formula & symmetry & functional & result \\
\hline
Y2GaSi3 & Imm2 & r²SCAN & enthalpy of formation -0.65 eV per atom \\
monoclinic UAg₂Ca₂S₆ & C2/m & r2SCAN+rVV10 & energy separation between the two highest valence bands 0.67 eV \\
Hf4InAlN2 & P-6m2 & r²SCAN & compression modulus 161 GPa \\
trigonal TcAgLiCl₆ & P3̄1c & r²SCAN & ΔE to next VB (same spin) 0.05 eV \\
Ba2BiNbO6 & C2/m & r2SCAN shifted to the HSE06 gap + SOC & refractive index at 589 nm for light polarized along b 2.42; refractive index at 589 nm for light polarized at 9° to a 2.43; 589 nm index of refraction with vibration direction nearly normal to (001) 2.43 \\
orthorhombic Al₄ZnS₇ & Pmn2₁ & r2SCAN+rVV10 & stiffness matrix element C44 15.1 GPa; stiffness matrix element C55 22.0 GPa; stiffness matrix element C66 10.9 GPa \\
rhombohedral sodium manganese trichloride (NaMnCl₃) & R3̄ & r2SCAN+U & magnetization M 0.00 Bohr magnetons per atom \\
trigonal Mg₂YP₂ & P3̄m1 & r²SCAN & ε1 at 633 nm 4.5; dielectric loss factor ε″ at 633 nm wavelength 2.6 \\